formula; case; theory; remark; result
hexagonal wurtzite GaN having Mg on 6.25% of its cation sites and compensating vacancies on 2.08% of its N sites; fully relaxed, single Ga₄₅Mg₃N₄₇ SQS, single domain; HSE; not checked against measurements; "piezoelectric constant e33 0.84 C/m²; piezoelectric constant e31 -0.45 C/m²; piezoelectric constant e15 -0.30 C/m²; piezoelectric constant e31,f of a clamped film -0.66 C/m²"
wurtzite Al₀.₇₅Sc₀.₂₅N:O with 6.25% anion-site substitution and 2.08% of cation sites vacant for charge compensation; fully relaxed, single Al₃₅Sc₁₂N₄₅O₃ SQS, single domain; r²SCAN+rVV10; not checked against measurements; "piezoelectric constant e33 2.05 C/m²; piezoelectric constant e31 -0.66 C/m²; piezoelectric constant e15 -0.27 C/m²; piezoelectric constant e31,f of a clamped film -1.65 C/m²"
wurtzite Al₀.₆₇Sc₀.₃₃N alloyed with Lu at 12.5% of the cation sites; fully relaxed, single Al₂₆Sc₁₆Lu₆N₄₈ SQS, single domain; GGA-PBEsol; not checked against measurements; "piezoelectric constant e33 3.22 C/m²; piezoelectric constant e31 -0.85 C/m²; piezoelectric constant e15 -0.19 C/m²; piezoelectric constant e31,f of a clamped film -3.71 C/m²"
wurtzite AlN alloyed with Lu at 33.3% of the cation sites; (0001) film, biaxial strain ε = +3%, one Al₃₂Lu₁₆N₄₈ quasirandom cell, no domain walls; GGA-PBEsol; not checked against measurements; "piezoelectric constant e33 3.14 C/m²; piezoelectric constant e31 -0.71 C/m²; piezoelectric constant e15 -0.12 C/m²; piezoelectric constant e31,f of a clamped film -3.02 C/m²"
wz-AlN with Y on 16.7% of all cation sites, added plane by plane to adjacent (0001) layers; Al₄₀Y₈N₄₈ supercell, zero stress, monodomain; r²SCAN; not checked against measurements; "piezoelectric constant e33 1.27 C/m²; piezoelectric constant e31 -0.43 C/m²; piezoelectric constant e15 -0.61 C/m²; piezoelectric constant e31,f of a clamped film -0.89 C/m²"
Pca2₁ HfO₂ with 3.12% Mg on cation sites, compensated by vacancies on 1.56% of O sites; Hf₃₁MgO₆₃ SQS (one configuration), (111) film, in-plane strain +3% biaxial, single domain, long axis labelled 1, polarization axis labelled 3 with its sense taken from the fluorite parent; GGA-PBEsol; "not checked against measurements; functionals disagree widely"; piezoelectric constant e33 -1.42 C/m²
wurtzite AlN alloyed with La at 16.7% of the cation sites; (0001) film, biaxial strain ε = -3%, one Al₄₀La₈N₄₈ quasirandom cell, no domain walls; r²SCAN+rVV10; not checked against measurements; "piezoelectric constant e33 0.76 C/m²; piezoelectric constant e31 -0.75 C/m²; piezoelectric constant e15 -0.78 C/m²; piezoelectric constant e31,f of a clamped film -1.00 C/m²"
wurtzite Zn0.67Mg0.33O with Sc on 4.17% of the cation sites and compensating vacancies on 2.08% of the cation sites; stress-free, one quasi-random Zn29Mg16Sc2O48 cell, single domain; GGA-PBEsol; "not checked against measurements; functionals disagree widely"; piezoelectric constant e33 1.90 C/m²
wurtzite Al₀.₇₅Sc₀.₂₅N alloyed with La at 16.7% of the cation sites; (0001) film, biaxial strain ε = +1%, one Al₂₈Sc₁₂La₈N₄₈ quasirandom cell, no domain walls; LDA; not checked against measurements; "piezoelectric constant e33 2.57 C/m²; piezoelectric constant e31 -0.70 C/m²; piezoelectric constant e15 -0.53 C/m²; piezoelectric constant e31,f of a clamped film -2.35 C/m²"
wurtzite AlN with Be on 6.25% of the cation sites and compensating vacancies on 2.08% of the N sites; stress-free, one quasi-random Al45Be3N47 cell, single domain; r²SCAN; not checked against measurements; "piezoelectric constant e33 1.48 C/m²; piezoelectric constant e31 -0.51 C/m²; piezoelectric constant e15 -0.26 C/m²; piezoelectric constant e31,f of a clamped film -0.94 C/m²"
Zn/O co-substituted wurtzite GaN (2.08% of cation sites Zn, 2.08% of anion sites O); fully relaxed, single Ga₄₇ZnN₄₇O SQS, single domain; HSE; not checked against measurements; "piezoelectric constant e33 0.78 C/m²; piezoelectric constant e31 -0.41 C/m²; piezoelectric constant e15 -0.29 C/m²; piezoelectric constant e31,f of a clamped film -0.60 C/m²"
Pca2₁ Hf₀.₅Zr₀.₅O₂ with 12.5% La on cation sites, compensated by vacancies on 3.12% of O sites; Hf₁₄Zr₁₄La₄O₆₂ SQS (one configuration), (001) film, in-plane strain 0% biaxial, single domain, long axis labelled 1, polarization axis labelled 3 with its sense taken from the fluorite parent; LDA; "not checked against measurements; the polar phase is strongly distorted"; "piezoelectric constant e33 -0.62 C/m²; piezoelectric constant e31 0.60 C/m²; piezoelectric constant e32 -1.48 C/m²; piezoelectric constant e15 0.25 C/m²; piezoelectric constant e24 0.86 C/m²"
polar orthorhombic (Pca21) ZrO2 with Ti on 6.25% of the cation sites; (111) film at +3% biaxial strain, one quasi-random Zr30Ti2O64 cell, single domain, axis 1 the long one and 3 along the polarization as counted from fluorite; r²SCAN+rVV10; "not checked against measurements; the polar phase is strongly distorted"; "piezoelectric constant e33 -2.88 C/m²; piezoelectric constant e31 -4.54 C/m²; piezoelectric constant e32 -3.73 C/m²; piezoelectric constant e15 -0.47 C/m²; piezoelectric constant e24 1.03 C/m²"
polar orthorhombic ZrO₂ (space group Pca2_1) with 3.12% of the cations replaced by Sc and 1.56% of the anions replaced by Cl; fully relaxed, one Zr₃₁ScO₆₃Cl special quasirandom structure (SQS), single-domain, x_1 along the long axis and x_3 along P, with P referenced to fluorite; r²SCAN+rVV10; not checked against measurements; "piezoelectric constant e33 -1.73 C/m²; piezoelectric constant e31 -1.78 C/m²; piezoelectric constant e32 -1.98 C/m²; piezoelectric constant e15 -0.30 C/m²; piezoelectric constant e24 0.70 C/m²"
polar orthorhombic HfO₂ (space group Pca2_1) with 6.25% of the cations replaced by Sc and 3.12% of the anions replaced by F; fully relaxed, one Hf₃₀Sc₂O₆₂F₂ special quasirandom structure (SQS), single-domain, x_1 along the long axis and x_3 along P, with P referenced to fluorite; HSE; not checked against measurements; "piezoelectric constant e33 -1.22 C/m²; piezoelectric constant e31 -1.85 C/m²; piezoelectric constant e32 -1.40 C/m²; piezoelectric constant e15 -0.33 C/m²; piezoelectric constant e24 0.47 C/m²"
wurtzite AlN alloyed with In at 8.33% of the cation sites; (0001) film, biaxial strain ε = +3%, one Al₄₄In₄N₄₈ quasirandom cell, no domain walls; GGA-PBEsol; not checked against measurements; "piezoelectric constant e33 2.13 C/m²; piezoelectric constant e31 -0.47 C/m²; piezoelectric constant e15 -0.17 C/m²; piezoelectric constant e31,f of a clamped film -1.30 C/m²"
polar Pca2₁ ZrO₂ with cation-site fractions of 12.5% Lu and 12.5% Nb; fully relaxed, one Zr₂₄Lu₄Nb₄O₆₄ special quasirandom structure (SQS), single-domain, x_1 along the long axis and x_3 along P, with P referenced to fluorite; GGA-PBEsol; not checked against measurements; "piezoelectric constant e33 -1.62 C/m²; piezoelectric constant e31 -1.99 C/m²; piezoelectric constant e32 -1.87 C/m²; piezoelectric constant e15 -0.33 C/m²; piezoelectric constant e24 0.85 C/m²"
wurtzite-type ZnO; (0001) film, equibiaxial in-plane strain -2%, uniformly polarized single domain; LDA; not checked against measurements; "piezoelectric constant e33 1.11 C/m²; piezoelectric constant e31 -0.84 C/m²; piezoelectric constant e15 -0.62 C/m²; piezoelectric constant e31,f of a clamped film -1.37 C/m²"
Zn-Si co-doped wurtzite GaN with 16.7% Zn and 16.7% Si on the cation sites; fully relaxed, single Ga₃₂Zn₈Si₈N₄₈ SQS, single domain; LDA; not checked against measurements; "piezoelectric constant e33 0.79 C/m²; piezoelectric constant e31 -0.45 C/m²; piezoelectric constant e15 -0.31 C/m²; piezoelectric constant e31,f of a clamped film -0.66 C/m²"
polar orthorhombic (Pca21) Hf0.5Zr0.5O2 with Gd on 3.12% of the cation sites and F on 1.56% of the anion sites; stress-free, one quasi-random Zr16Hf15GdO63F cell, single domain, axis 1 the long one and 3 along the polarization as counted from fluorite; LDA; not checked against measurements; "piezoelectric constant e33 -1.61 C/m²; piezoelectric constant e31 -1.21 C/m²; piezoelectric constant e32 -1.52 C/m²; piezoelectric constant e15 -0.17 C/m²; piezoelectric constant e24 0.74 C/m²"
charge-compensated Ta-doped polar orthorhombic ZrO₂ (Pca2_1) with Ta on 12.5% and vacancies on 3.12% of the cation sites; fully relaxed, one Zr₂₇Ta₄O₆₄ special quasirandom structure (SQS), single-domain, x_1 along the long axis and x_3 along P, with P referenced to fluorite; LDA; not checked against measurements; "piezoelectric constant e33 -2.03 C/m²; piezoelectric constant e31 -1.35 C/m²; piezoelectric constant e32 -1.70 C/m²; piezoelectric constant e15 -0.16 C/m²; piezoelectric constant e24 0.88 C/m²"
Pca2₁ Hf₀.₅Zr₀.₅O₂ with 9.38% Mn on cation sites, compensated by vacancies on 4.69% of O sites; fully relaxed, one Zr₁₅Hf₁₄Mn₃O₆₁ special quasirandom structure (SQS), single-domain, x_1 along the long axis and x_3 along P, with P referenced to fluorite; r²SCAN+rVV10; not checked against measurements; "piezoelectric constant e33 -1.11 C/m²; piezoelectric constant e31 -0.22 C/m²; piezoelectric constant e32 -1.24 C/m²; piezoelectric constant e15 0.13 C/m²; piezoelectric constant e24 0.78 C/m²"
Pca2₁ Hf₀.₅Zr₀.₅O₂ with 9.38% Zn on cation sites, compensated by vacancies on 4.69% of O sites; fully relaxed, one Zr₁₅Hf₁₄Zn₃O₆₁ special quasirandom structure (SQS), single-domain, x_1 along the long axis and x_3 along P, with P referenced to fluorite; r²SCAN; "not checked against measurements; linear only in small strains"; "piezoelectric constant e33 -0.76 C/m²; piezoelectric constant e31 -0.39 C/m²; piezoelectric constant e32 -1.02 C/m²; piezoelectric constant e15 0.11 C/m²; piezoelectric constant e24 0.70 C/m²"
Mg-Nb co-doped wurtzite GaN with 16.7% Mg and 8.33% Nb on the cation sites; fully relaxed, single Ga₃₆Mg₈Nb₄N₄₈ SQS, single domain; r²SCAN+rVV10; not checked against measurements; "piezoelectric constant e33 1.08 C/m²; piezoelectric constant e31 -0.40 C/m²; piezoelectric constant e15 -0.27 C/m²; piezoelectric constant e31,f of a clamped film -0.76 C/m²"
Pca2₁ ZrO₂ with 6.25% Y on cation sites, compensated by vacancies on 1.56% of O sites; Zr₃₀Y₂O₆₃ SQS (one configuration), (001) film, in-plane strain 0% biaxial, single domain, long axis labelled 1, polarization axis labelled 3 with its sense taken from the fluorite parent; r²SCAN; not checked against measurements; "piezoelectric constant e33 -1.30 C/m²; piezoelectric constant e31 -1.51 C/m²; piezoelectric constant e32 -1.73 C/m²; piezoelectric constant e15 -0.23 C/m²; piezoelectric constant e24 0.71 C/m²"
Ca/O co-substituted wurtzite Al₀.₆₇Sc₀.₃₃N (4.17% of cation sites Ca, 4.17% of anion sites O); fully relaxed, single Al₃₀Sc₁₆Ca₂N₄₆O₂ SQS, single domain; HSE; not checked against measurements; "piezoelectric constant e33 2.90 C/m²; piezoelectric constant e31 -0.79 C/m²; piezoelectric constant e15 -0.22 C/m²; piezoelectric constant e31,f of a clamped film -2.90 C/m²"
ferroelectric Pca21-phase HfO₂ with uncompensated V_O (3.12% of O sites); Hf₃₂O₆₂ supercell, +2% biaxial strain in the (001) film plane, monodomain, long axis in direction 1 and fluorite-referenced polarization in direction 3; r²SCAN+rVV10; not checked against measurements; "piezoelectric constant e33 -2.23 C/m²; piezoelectric constant e31 -2.49 C/m²; piezoelectric constant e32 -1.67 C/m²; piezoelectric constant e15 -0.46 C/m²; piezoelectric constant e24 0.48 C/m²"
Pca2₁ Hf₀.₅Zr₀.₅O₂ with 6.25% Sc on cation sites, compensated by vacancies on 1.56% of O sites; Hf₁₅Zr₁₅Sc₂O₆₃ SQS (one configuration), (001) film, in-plane strain -1% biaxial, single domain, long axis labelled 1, polarization axis labelled 3 with its sense taken from the fluorite parent; r²SCAN; not checked against measurements; "piezoelectric constant e33 -0.85 C/m²; piezoelectric constant e31 -1.09 C/m²; piezoelectric constant e32 -1.47 C/m²; piezoelectric constant e15 -0.13 C/m²; piezoelectric constant e24 0.73 C/m²"
Pca2₁ Hf₀.₅Zr₀.₅O₂ with 6.25% Ga on cation sites, compensated by vacancies on 1.56% of O sites; Hf₁₅Zr₁₅Ga₂O₆₃ SQS (one configuration), (001) film, in-plane strain -2% biaxial, single domain, long axis labelled 1, polarization axis labelled 3 with its sense taken from the fluorite parent; GGA-PBEsol; not checked against measurements; "piezoelectric constant e33 -0.34 C/m²; piezoelectric constant e31 -0.22 C/m²; piezoelectric constant e32 -1.57 C/m²; piezoelectric constant e15 0.07 C/m²; piezoelectric constant e24 1.04 C/m²"
Pca2₁ Hf₀.₅Zr₀.₅O₂ with 6.25% Ca on cation sites, compensated by vacancies on 3.12% of O sites; Hf₁₅Zr₁₅Ca₂O₆₂ SQS (one configuration), (001) film, in-plane strain -2% biaxial, single domain, long axis labelled 1, polarization axis labelled 3 with its sense taken from the fluorite parent; GGA-PBEsol; not checked against measurements; "piezoelectric constant e33 -0.57 C/m²; piezoelectric constant e31 0.02 C/m²; piezoelectric constant e32 -1.65 C/m²; piezoelectric constant e15 0.09 C/m²; piezoelectric constant e24 0.76 C/m²"
wurtzite AlN alloyed with Ga at 66.7% of the cation sites; fully relaxed, single Ga₃₂Al₁₆N₄₈ SQS, single domain; r²SCAN; not checked against measurements; "piezoelectric constant e33 0.91 C/m²; piezoelectric constant e31 -0.46 C/m²; piezoelectric constant e15 -0.31 C/m²; piezoelectric constant e31,f of a clamped film -0.68 C/m²"
ferroelectric Pca21-phase Hf₀.₂₅Zr₀.₇₅O₂ with uncompensated V_O (6.25% of O sites); fully relaxed, one Zr₂₄Hf₈O₆₀ special quasirandom structure (SQS), single-domain, x_1 along the long axis and x_3 along P, with P referenced to fluorite; LDA; not checked against measurements; "piezoelectric constant e33 -2.34 C/m²; piezoelectric constant e31 -1.04 C/m²; piezoelectric constant e32 -1.60 C/m²; piezoelectric constant e15 -0.17 C/m²; piezoelectric constant e24 0.69 C/m²"